We ran r2SCAN on AgAu2Bi2 (P4/mbm) and found that its field gradient Vzz (Au) is -4.03 ×10²¹ V/m², its field gradient's asymmetry (Au) is 0.36, its quadrupole coupling size (Au) is 53.3 MHz and its highest NQR line (Au) is 27.2 MHz. We ran r2SCAN on Fe6IrSi (P4/mmm) and found that its field gradient Vzz (Ir) is -3.41 ×10²¹ V/m², its field gradient's asymmetry (Ir) is 0.00, its quadrupole coupling size (Ir) is 67.2 MHz and its highest NQR line (Ir) is 33.6 MHz. When monoclinic BaSr4Ni (C2/c) is calculated with r2SCAN, the field gradient Vzz (Ba) is -1.69 ×10²¹ V/m², the field gradient's asymmetry (Ba) is 0.94, the quadrupole coupling size (Ba) is 9.67 MHz, the highest NQR line (Ba) is 5.50 MHz, the field gradient Vzz (Ni) is 0.90 ×10²¹ V/m² and the field gradient's asymmetry (Ni) is 0.19. When orthorhombic Ba2NiIrIn4 (Amm2) is calculated with r2SCAN, the field gradient Vzz (Ir) is 20.6 ×10²¹ V/m² and the field gradient's asymmetry (Ir) is 0.03.